Formula  Space group  Case  Method  Remark  Result
Sc3Si2  P4/mbm  Al at the Si position (Al_Si), 1 in 12  DFT (PBEsol)  -  DOS near E_F (about ±0.4 eV) 0.948 states/eV per atom
ScZn2Ga  P4/mmm  neutral Ga vacancy (V_Ga), 32-atom cell  mTASK  -  DOS near E_F (about ±0.4 eV) 0.457 states/eV per atom
Y6GaSn2  P-62m  -  DFT (r2SCAN)  -  DOS near E_F (about ±0.4 eV) 1.210 states/eV per atom
Nb2B3  Cmcm  Ni at the Nb position (Ni_Nb) (12-fold site), 25% Ni  mBEEF  -  DOS near E_F (about ±0.4 eV) 0.348 states/eV per atom
corundum-type V2O3  R-3c  H at the O position (H_O), 16.7% H  DFT (r2SCAN)  doubtful: the average over energy may be far from the value at the Fermi level itself, and can even change the other way  DOS near E_F (about ±0.4 eV) 0.350 states/eV per atom
In2Sb2SeTe5  Cm  neutral Te vacancy (site 3 of 5), 30-atom cell  r²SCAN+D3(BJ)  doubtful: the average over energy may be far from the value at the Fermi level itself, and can even change the other way  DOS near E_F (about ±0.4 eV) 0.155 states/eV per atom
BaLaTi2O5  P4/mmm  -  vdW-DF-cx  -  DOS near E_F (about ±0.4 eV) 0.364 states/eV per atom
YAu2Al4Si  P4/nmm  In at the Au position (In_Au) (5-fold site), 1 in 8  DFT (r2SCAN)  -  DOS near E_F (about ±0.4 eV) 0.204 states/eV per atom
Fe5Co3B8  Pm  neutral B vacancy (site 3 of 8), 32-atom cell  DFT (PBEsol)  -  DOS near E_F (about ±0.4 eV) 0.691 states/eV per atom; near-E_F spin polarization -55.19 %; total magnetization of the cell 13.62 Bohr magnetons; largest local spin magnetic moment μ_spin 1.662 Bohr magnetons
Co3PdNi4  Pm  Fe at the Co position (Fe_Co) (next to 6 Co, 5 Ni and 1 Pd), 1 in 12  DFT (PBEsol)  -  DOS near E_F (about ±0.4 eV) 1.183 states/eV per atom; near-E_F spin polarization -67.40 %; total magnetization of the cell 33.22 Bohr magnetons; largest local spin magnetic moment μ_spin 2.739 Bohr magnetons
Ir2PdSi2  P4/mbm  -  r²SCAN-L  -  DOS near E_F (about ±0.4 eV) 0.340 states/eV per atom
MnNi6Sb  P-6m2  Mg at the Mn position (Mg_Mn), 25% Mg  N12  not the ground state  DOS near E_F (about ±0.4 eV) 1.085 states/eV per atom; near-E_F spin polarization 4.39 %; total magnetization of the cell 13.13 Bohr magnetons; largest local spin magnetic moment μ_spin 3.288 Bohr magnetons
Zr6MoAg  C2/m  Pb at the Mo position (Pb_Mo), 1 in 4  DFT (PBEsol)  -  DOS near E_F (about ±0.4 eV) 1.040 states/eV per atom
Sc3Pd4Ag  R-3m  Mg at the Sc position (Mg_Sc) (8-fold site), 1 in 12  MS1  -  DOS near E_F (about ±0.4 eV) 0.550 states/eV per atom
Sn6GeSi3  P1  neutral antisite Si on the Sn sublattice (Si_Sn) (site 4 of 6), 30-atom cell  DFT-LDA  -  DOS near E_F (about ±0.4 eV) 0.153 states/eV per atom
Mg2Sc2Au2AgZn  P-4m2  neutral antisite Zn on the Ag sublattice (Zn_Ag), 32-atom cell  HISS  -  DOS near E_F (about ±0.4 eV) 0.403 states/eV per atom
Ca2CoO3  Immm  -  DFT (PBEsol)  -  DOS near E_F (about ±0.4 eV) 0.486 states/eV per atom; largest local spin magnetic moment μ_spin 1.005 Bohr magnetons
ScPt2Sn  P63/mmc  Zn substituting for Sn, 1 in 8  OFR2  -  DOS near E_F (about ±0.4 eV) 0.456 states/eV per atom
Mg5Zn2In  Fmmm  neutral antisite Zn on the In sublattice (Zn_In), 32-atom cell  vdW-DF  -  DOS near E_F (about ±0.4 eV) 0.372 states/eV per atom
GdPdIn  P31m  -  DFT (r2SCAN)  -  DOS near E_F (about ±0.4 eV) 0.570 states/eV per atom; near-E_F spin polarization -2.35 %; largest local spin magnetic moment μ_spin 7.206 Bohr magnetons
TiNi5As  P4/mmm  -  rev-vdW-DF2  -  DOS near E_F (about ±0.4 eV) 0.522 states/eV per atom
ZrRuGe  Pnma  -  MS-PBEl  doubtful: the average over energy may be far from the value at the Fermi level itself, and can even change the other way  DOS near E_F (about ±0.4 eV) 0.450 states/eV per atom
Ca3Mg2Al  P2/m  -  rev-vdW-DF2  -  DOS near E_F (about ±0.4 eV) 0.653 states/eV per atom
PtCoO2  R-3m  Ni substituting for Co, 1 in 7  DFT (PBEsol)  -  DOS near E_F (about ±0.4 eV) 0.312 states/eV per atom; near-E_F spin polarization 23.11 %; total magnetization of the cell 1.216 Bohr magnetons; largest local spin magnetic moment μ_spin 0.864 Bohr magnetons